compound	system	theory	remark	gallium-69 hyperfine parameter along the principal axis of weakest coupling [MHz]	⁶⁹Ga A-tensor eigenvalue of intermediate magnitude [MHz]	gallium-69 hyperfine parameter along the principal axis of strongest coupling [MHz]
hexagonal gallium mononitride	substitutional Be on the Ga site neighboring substitutional Mn on the Ga site, charge -1, spin 2, about Cs symmetry, nucleus: Ga with 4 N at 1.95 to 1.96 Å, 3.18 Å from the atom with the most spin	HSE06 hybrid DFT	the isotropic part lacks core polarization	8.82	9.39	11.3